Crystal, Space group, Case, Theory, Density of electronic states g(E) within roughly 0.4 eV on either side of the Fermi level [states/eV per atom]
MoSiC2, Ima2, -, LDA, 0.488
Nb8CN7, C2/m, +1% uniaxial strain along [100], LDA, 0.283